Computed values

According to r2SCAN+rVV10, amorphous Sb16Ge14Se53Te17 (remark: a learned potential made the glass) has a density of 4.88 g/cm3.